Simulation summary

According to r2SCAN+rVV10 with independent particles and G0W0's gap, the silver indium telluride AgInTe2 (I-42d) (using the r2SCAN-rVV10 relaxed structure) (remark: at long wavelengths) has an optical anisotropy Δn of 0.00912.